Computed values

baddeleyite-type hafnium oxide, zirconium-vacancy pair (Zr_Hf–V_O), charge 0, on the O site with 4 Hf at 2.14 to 2.25 Å, atom: Hf with 6 O at 2.05 to 2.21 Å, 2.1 Å from the defect by HSE06 ΔSCF on r2SCAN geometries (remark: such values missed their lab check, which had only other elements; the frozen core may make Hf's shifts 10 to 20% too large) -> Hf 4f core-level shift relative to the perfect crystal -0.53 eV
HfSiO4 (I41/amd), vacancy of Hf, charge -2, atom: Hf with 7 O at 1.96 to 2.22 Å, 3.6 Å from the defect by HSE06 ΔSCF on r2SCAN geometries (remark: such values missed their lab check, which had only other elements; the frozen core may make Hf's shifts 10 to 20% too large) -> Hf 4f core-level shift relative to the perfect crystal -0.74 eV
sandwich of non-crystalline HfO₂ between TiN(001) slabs (oxygen content raised by 5.2 atoms per nm²), Hf atom (bonded to 6 O at 1.95 to 2.20 Å; bonded to the added O; 3.9 Å into the amorphous HfO2 from the electrode's outer plane) at interstitial O (4.3 Å into the amorphous HfO2 from the electrode's outer plane) in a stack by LAK ΔSCF on r2SCAN geometries (remark: atoms' shifts narrowly missed their lab check; one small model of the interface; the stack has a lower, rebuilt form; includes a wider rearrangement of the stack; atoms move off their sites; the shift's zero is unsure by a few tenths of an eV; the frozen core made Hf's shifts 21% too large in test molecules) -> Hf 4f binding energy shift with respect to the average in defect-free amorphous HfO₂ at 3–5.5 Å from the metal -0.28 eV
amorphous HfO2 on monolayer MoS2, Hf atom (bonded to 5 O at 1.99 to 2.13 Å; 2.1 Å into the amorphous HfO2 from the interface) in a stack by HSE06 ΔSCF on HSE06+D3(BJ) geometries (remark: atoms' shifts narrowly missed their lab check; one small model of the interface; the frozen core made Hf's shifts 21% too large in test molecules) -> Hf 4f binding energy shift relative to the average inside the amorphous HfO₂ -0.38 eV